DFT results

Compound & Symmetry & Method & Static index of refraction (electronic only) & High-frequency relative permittivity & Index of refraction n for 589 nm light & Long-wavelength Δn & Birefringence at 589 nm & V$_{d}$ \\
\hline
RbNa$_{2}$Mn$_{3}$P$_{4}$O$_{14}$Cl & C2/c & r2SCAN+U shifted to the HSE06 gap & 1.64 & 2.69 & 1.65 & 0.029 & 0.031 & 62 \\